Simulation summary

| Compound | Space group | Method | Result |
|---|---|---|---|
| Rh₂IrGa₈ | #12 | DFT (r2SCAN) | elastic constant C46 8.2 GPa |
| NbFe₂ | #227 | DFT (r2SCAN) | Fermi-level density of states 1.07 per eV per atom |
| Ba₈RhPt₂Sb | #10 | DFT (r2SCAN) | Bader volume averaged over Ba sites 42.4 Å3; Bader volume averaged over Rh sites 45.7 Å3; Bader volume averaged over Pt sites 52.2 Å3; Bader volume averaged over Sb sites 66.7 Å3 |
| Sc₄PbC₂S | #187 | DFT (r2SCAN) | electron occupation of the 2p subshell per carbon atom 3.5; occupied C 2p band center relative to the Fermi level -2.15 eV; electron occupation of the 3p subshell per sulfur atom 4.8; occupied S 3p band center relative to the Fermi level -4.25 eV |